DFT results

ωB97M-V//ωB97X-D3(BJ) gives the SnF2⁻ + H dissociation channel of isolated SnHF2⁻ (remark: not checked against measurements) a 0 K dissociation energy of 2.75 eV. CCSD(T)//ωB97X-D3(BJ) predicts that the gas-phase dissociative electron attachment e⁻ + AlH2(NEt2) → AlH(NEt2)⁻ + H (remark: not checked against measurements) has a thermochemical threshold Eth(0 K) of 2.51 eV. rev-vdW-DF2 gives Al(acac)(CH3)* on Al/Sc-terminated Al3Sc(111) (acac: acetylacetonate) (remark: some starts fell apart, so it may be short-lived) a shortest Al-Al bond length at the adsorbate/surface interface of 2.69 Å, a shortest Al–Sc bond length between adsorbate and surface of 3.08 Å, a shortest O–Sc bond length between adsorbate and surface of 2.19 Å, a shortest O–Al bond length between adsorbate and surface of 1.93 Å, a maximum Al–C bond distance in the adsorbate of 2.09 Å and a longest intra-adsorbate C-C bond length of 1.51 Å. PBEsol predicts that a Si_Cu center in θ-copper dialuminide (remark: not checked against measurements) has a lowest principal value of the force dipole tensor (positive when it dilates the crystal) of 1.9 eV, an intermediate eigenvalue of the elastic dipole tensor (positive for lattice expansion) of 1.9 eV and a largest eigenvalue of the defect force-dipole tensor (positive when the defect expands the lattice) of 4.6 eV. transition-state theory on RPBE//r2SCAN+rVV10 predicts that the reaction SiH2Cl2(g) → SiHCl2* + H* (dissociative adsorption; SiHCl2 goes to the Ge atom and H to the Si atom) at neighbouring atoms of two dimers in one row (bare Si and bare Ge) on clean Si(001)-2×1 (2.36 nm² cell) (remark: r2SCAN+rVV10 missed its lab check on barriers; the path was followed in a higher electronic state) has a log10 of the reaction rate per free site in s⁻¹ from the gas at 1 Torr and 400 °C of -3.7, a log10 of the reaction rate per free site in s⁻¹ from the gas at 1 Torr and 600 °C of -2.5, a log10 of the reaction rate per free site in s⁻¹ from the gas at 1 Torr and 800 °C of -1.7 and a log10 of the reaction rate per free site in s⁻¹ from the gas at 1 Torr and 1000 °C of -1.2. r2SCAN gives a Zn atom (bonded to 4 O at 1.87 to 2.05 Å) in amorphous In-Ga-Zn oxide (In:Ga:Zn = 4:2:3) (defect-free, quenched sample 2) (remark: such values missed their lab check; a learned potential made the glass) a C_Q(⁶⁷Zn) of 21.9 MHz and a η (EFG) of 0.67. DD-RSH-CAM gives a H_i center in sellaite (magnesium fluoride) (remark: this method missed its lab check) a highest thermodynamically stable charge state of 1 e and a lowest stable net charge of -1 e. r2SCAN+rVV10 gives the reaction O-[C3H7Cl2Si]* + Hf(NMe2)4 → O-Hf(NMe2)3* + [C3H7Cl2Si]NMe2* (Hf(NMe2)4 = tetrakis(dimethylamido)hafnium) at a full inhibitor layer of trichloro(propyl)silane (bound by Si(nPr)Cl3 + H* → SiC3H7Cl2* + HCl; 2.5 per nm²), less one molecule per cell, on amorphous HfO2 surface bearing 6.7 OH groups per nm² (lateral cell area: 1.19 nm²) (remark: an unconfirmed saddle; one patch of a glass that a learned potential made) a QTAIM charge of the reacting O atom at the transition state of -1.55 e, a QTAIM charge of the reacting Si atom at the transition state of 2.99 e, a QTAIM charge of the reacting Hf atom at the transition state of 2.40 e and a QTAIM charge of the reacting N atom at the transition state of -1.22 e. r2SCAN gives antipolar orthorhombic Pbca HfO2 with a strontium cation fraction of 3.12% and a compensating oxygen-vacancy concentration of 1.56% of O sites (polar-phase (001) in-plane lattice, ε∥ = -2%, this phase in its lowest-energy epitaxial orientation, single quasirandom Hf31SrO63 supercell) (remark: not checked against measurements) a short lattice constant of the pseudocubic cell of 4.935 Å, a length of the middle pseudocubic axis of 5.154 Å and a long-axis lattice parameter of the pseudocubic cell of 5.259 Å. HSE06 on r2SCAN geometries predicts that an O atom (neighbours Ga at 1.90 Å (which has 3 O), Zn at 1.97 Å (5 O), Ga at 2.02 Å (4 O), In at 2.19 Å (6 O); 3.03 Å from the defect) at an O vacancy (charge +1; the missing O was bonded to 2 In and 1 Ga; nearest metals Ga at 1.8 Å, In at 2.0 Å, In at 2.5 Å, Ga at 3.5 Å and In at 3.5 Å) in InGaZnO4 (amorphous, quench rate = 270 K/ps) (remark: a learned potential made the glass; this form is never the stable one in HSE06) has a s-projected atomic spin population (PAW sphere) of 0.006 electrons and a p contribution to the atom's net spin in its projector augmented-wave (PAW) sphere of 0.041 electrons. PBEsol gives F migration along a Σ3 [1-10](111) symmetric tilt boundary of bcc-W (remark: the same calculation in r2SCAN missed its lab check) an interstitial F Em ∥ [1-10] of 0.66 eV and an interstitial F Em ∥ [11-2] of 0.66 eV. transition-state theory on r2SCAN+rVV10 gives the reaction MoCl4* + H2 → MoHCl3* + HCl on wurtzite CoO(0001) with 5.7 bridging OH per nm² (a model of cobalt's native oxide), carrying the product of MoCl5 → MoCl4* + Cl* (lateral cell area 1.40 nm², under 10 Pa of gas) (remark: not checked against measurements; other bonds change too; the precursor's own reaction is doubtful) an Arrhenius-form activation energy for release of the gaseous product from the surface at 250 °C of 0.84 eV, a log10 of the attempt frequency for desorption of the volatile product in s⁻¹ at 250 °C of 15.6 and a log10 of the rate coefficient for desorption of the gaseous product in s⁻¹ at 250 °C of 7.5. RPBE predicts that PdAl2 [Fm-3m, #225] has a unit-cell parameter a of 5.9841 Å. binary-encounter-Bethe (BEB) theory on Hartree-Fock orbitals with an ωB97M-V threshold gives gaseous tBu-amd (name: the neutral radical of the N,N'-di-tert-butylacetamidinato ligand) (remark: not checked against measurements) a total electron-impact ionization cross section at 70 eV of 28.4 Å², a total electron-impact ionization cross section at 100 eV of 28.0 Å², a total electron-impact ionization cross section at 200 eV of 22.4 Å², a total electron-impact ionization cross section at 500 eV of 13.2 Å² and a total electron-impact ionization cross section at 1000 eV of 8.03 Å². rev-vdW-DF2//r2SCAN+rVV10 predicts that the ligand transfer F* + SiCl4 → Cl* + SiFCl3, which hands Cl to a top La atom (originally bonded to 9 F; already with 2 Cl in place of as many F) on (0001) LaF3 surface (lateral cell area of 1.33 nm²) (remark: not checked against measurements) has an energy of adsorption before the reaction step (negative if bound) of -0.51 eV. HSE06 (relaxed in HSE06) + transition-state theory with r2SCAN prefactors gives amorphous indium gallium zinc oxide (In:Ga:Zn = 1:4:1 in atomic ratio) with interstitial hydrogen (mean of the values at the individual sites) (remark: a learned potential made the glass; not checked against measurements; in r2SCAN it would probably ionise first at some sites; a larger cell would probably lower r2SCAN's barrier at some sites) a log10(k/s⁻¹) for the lowest-barrier M–H → hydroxyl conversion at 100 °C, q = -1 of -2.0, a log10(k/s⁻¹) for the lowest-barrier M–H → hydroxyl conversion at 250 °C, q = -1 of 2.4 and a log10(k/s⁻¹) for the lowest-barrier M–H → hydroxyl conversion at 400 °C, q = -1 of 4.9. r2SCAN on r2SCAN+rVV10 geometries gives the reaction Si-O + HCl → Si-Cl + H-O of one molecule with one Si-O bond in non-crystalline SiO2 (one bond chosen as representative, 1.62 Å long, coordination 4 O at the attacked Si and 2 Si at the leaving O, angle at that O 140°) (remark: the same calculation in r2SCAN+rVV10 missed its lab check on reaction energies; a learned potential made the glass; the attacked bond doesn't fully break) a ΔE_rxn (vs. free molecule + empty glass, negative = favourable) of 1.44 eV. optB88-vdW//rev-vdW-DF2 predicts that the step in which adsorbed RuF5 and adsorbed Zn react to give adsorbed RuF4 and adsorbed ZnF on Ru(0001) (remark: this method puts whole depositions too far uphill) has a reaction energy at infinite separation of the adsorbed species of -0.55 eV. LAK on r2SCAN geometries predicts that an O atom (bonded to 3 In and 1 Ga; 2.45 Å from the defect) at an O vacancy (charge 0; the missing O was bonded to 3 In; nearest metals In at 1.7 Å, In at 1.9 Å, In at 2.3 Å, In at 3.1 Å and Ga at 3.3 Å) in amorphous In-Ga-Zn oxide (In:Ga:Zn = 2:1:1) (remark: such values missed their lab check; a learned potential made the glass) has a ¹⁷O C_Q of 2.23 MHz. transition-state theory on r2SCAN+rVV10 gives the reaction O-H* + Ru(dmbd)(CO)3 → O-Ru(CO)3(dmbd·H)* (Ru(dmbd)(CO)3 = tricarbonyl(2,3-dimethylbutadiene)ruthenium) on OH-terminated a-WO3 (4.1 OH/nm²) as a model for tungsten native oxide (lateral cell area 1.46 nm², under 10 Pa of gas) (remark: this method missed its lab check on sticking probabilities; a lower path may exist; one patch of a glass that a learned potential made) an activation energy for reaction out of the adsorbed state from the Arrhenius equation at 250 °C of 0.64 eV, a log10 of the attempt frequency for reaction from the adsorbed state in s⁻¹ at 250 °C of 12.8, a log10 of the first-order rate constant for reaction of the adsorbed species, in s⁻¹, at 250 °C of 6.6, a base-10 logarithm of the reverse rate coefficient in s⁻¹ at 250 °C of 6.4 and a log10 of the site-normalized forward reaction rate in s⁻¹ at 250 °C, treating the reaction as irreversible of -0.5. PBEsol gives perovskite SrTiO3:Hf (1 Hf_Ti per 4 f.u.) ((110) epitaxial film at a biaxial misfit strain of +2%, P1 phase) (remark: not checked against measurements; for one orientation of the dopants) a strain-induced energy change ΔE from the zero-stress state of 37.9 meV per formula unit and a mean in-plane stress σ∥ (tension positive) of 5.1 GPa. rev-vdW-DF2 gives atomic Ir adsorbed on Ir(111) precovered with 7.8 CO per nm² (simulation cell of 1.03 nm² in the surface plane) a shortest Ir-Ir bond length at the adsorbate/surface interface of 2.48 Å. transition-state theory on rev-vdW-DF2//r2SCAN+rVV10 predicts that the reaction [C4H9S]* + Ru(dmbd)(CO)3 → [C4H9S]Ru(dmbd)(CO)2* + CO (Ru(dmbd)(CO)3 = tricarbonyl(2,3-dimethylbutadiene)ruthenium) at a full inhibitor layer of butanethiol (bound by BuSH → C4H9S* + ½ H2; 5.6 per nm²), less one molecule per cell, on bare TiN(100) (1.78 nm² cell, gas at 10 Pa) (remark: not checked against measurements; a spectator ligand has slipped on or left its metal; from a constrained structure, not a true saddle; the reference layer relaxed to a lower form; with estimated vibrations) has a base-10 logarithm of the reverse rate coefficient in s⁻¹ at 250 °C of 9.3. r2SCAN on r2SCAN+rVV10 geometries predicts that the reaction Si-CH3 + HBr → Si-Br + CH4 of one molecule with one Si-CH3 bond in organosilicate glass (SiCOH) with CH3/Si = 2/3 (Si27C18O45H54 model) (attack on Si bonded to 3 O and 1 C, cleaving one 1.83 Å bond to C that carries 3 H and 1 Si, at 110°, 110° and 113° to that bond, site chosen for low TS energy) (remark: barely checked against measurements; the glass is a bond-switching model; probably about 0.2 eV too low, to judge by coupled cluster on molecules) has a TS energy (relative to the isolated molecule and bare glass) of 1.47 eV and a transition-state energy above the molecule's lowest state beside the bond of 1.56 eV. r2SCAN ΔSCF gives Si on Ga's site next to a vacancy of Ga in beta-Ga2O3 [C2/m] (charge -2, on the Ga site with 4 O at 1.84 to 1.87 Å, atom: O with 3 Ga at 1.89 to 1.94 Å, 2.0 Å from the defect) (remark: such values missed their lab check) an O 1s binding energy shift with respect to the corresponding site in the pristine bulk of -1.95 eV, an O 1s BE shift referenced to the mean over O sites in the pristine host of -1.85 eV, an initial-state term of ΔEB(O 1s) (defective minus perfect crystal, same site) of -2.04 eV and a screening contribution to the O 1s binding-energy shift with respect to the corresponding site in the pristine crystal of 0.09 eV. r2SCAN on r2SCAN+rVV10 geometries predicts that the reaction Si-C + HF → Si-F + H-C of one molecule with one Si-C bond in amorphous Si36N22C28H54 (SiCN:H, [H] = 39 at.%) (Si–C 1.91 Å, one bond taken as typical, target Si linked to 1 N and 3 C, outgoing C linked to 4 Si at 99°/102°/108° to the bond) (remark: the same calculation in r2SCAN+rVV10 missed its lab check on reaction energies; the glass is a bond-switching model) has a ΔE_rxn (vs. free molecule + empty glass, negative = favourable) of -0.44 eV. HSE06 ΔSCF on r2SCAN+rVV10 geometries gives an O atom (in C5H7O2; bonded to C, and to Zr of the surface; one of 2 alike) of reacted acetylacetone (enol) (split into C5H7O2 (on Zr) and H (on O)) on bare monoclinic ZrO2(-111) (coverage 0.75 per nm²) (remark: its lab check passed, but had no case like this; other products may be lower) an O 1s core-level binding energy (CLBE, from the surface's pre-adsorption vacuum level, aligned to one measured peak) of 536.53 eV and a XPS chemical shift of O 1s from the substrate component of 1.35 eV. HSE06 predicts that a Ge_N center in gallium nitride (charge +2, spin 3/2, about C3v symmetry, nucleus: Ge with 4 Ga at 2.39 to 2.41 Å, part of the defect and with the most spin) (remark: the isotropic part lacks core polarization) has a ⁷³Ge hyperfine principal value A1 (ordered by increasing magnitude) of 18.1 MHz, a ⁷³Ge principal hyperfine coupling constant of intermediate magnitude of 18.6 MHz and a principal component of A(⁷³Ge) with the largest absolute value of 18.6 MHz. a collision-limit estimate on r2SCAN-D4//PBE0-D3(BJ) gives the gas-phase reaction ZnH(NHtBu) → ZnH + NHtBu (remark: not checked against measurements) a log₁₀ of the upper-bound high-pressure-limit rate coefficient in s⁻¹ at 200 °C of -16.2, a log₁₀ of the upper-bound high-pressure-limit rate coefficient in s⁻¹ at 300 °C of -10.2 and a log₁₀ of the upper-bound high-pressure-limit rate coefficient in s⁻¹ at 400 °C of -6.0. r2SCAN+rVV10 predicts that an unsupported 8-cation-layer (011) slab cleaved from ferroelectric o-Hf0.5Zr0.5O2 (Pca21) (polar axis c, Hf and Zr in alternate planes, with 1 × (O replaced by NH) on each face per 37 Å² cell, faces named by its polarization as cut) (remark: not checked against measurements; the film left that phase as it relaxed, and what it became depends on the search) has a mean cation Bader charge QB in cation layer 1 from the positively polarised surface of 2.59 e, a mean cation Bader charge QB in cation layer 2 from the positively polarised surface of 2.62 e, a mean cation Bader charge QB in cation layer 3 from the positively polarised surface of 2.65 e, a mean cation Bader charge QB in cation layer 4 from the positively polarised surface of 2.66 e, a mean cation Bader charge QB in cation layer 5 from the positively polarised surface of 2.66 e and a mean cation Bader charge QB in cation layer 6 from the positively polarised surface of 2.65 e. RPBE on r2SCAN geometries gives Ru_Zr in a-Ni50Zr50 (avg. over sites) (remark: not checked against measurements; a learned potential made the glass; only 1 site gave a value; sites were chosen for an easy hop of the host's atom) a binding energy with an adjacent zirconium vacancy, positive when binding is favorable of -0.15 eV and an energy barrier for hopping into an adjacent Zr vacancy of 0.92 eV. rev-vdW-DF2 predicts that SiClCH3* → CH3* + SiCl* on Ni/Si-terminated NiSi(111) (remark: not checked against measurements) has a reaction energy at infinite separation of the adsorbed species of -0.75 eV.